First-principles data

ScGaO3 (P63/mmc), +2% biaxial strain in the (0001) plane, other dimensions held by PBEsol (remark: doubtful) → energy relative to the unstrained cell 11.25 meV/atom
MgZnO2 (R3m), +1% biaxial strain in the (0001) plane by PBE → energy relative to the unstrained cell 1.705 meV/atom, mean in-plane stress, positive in tension 2.401 GPa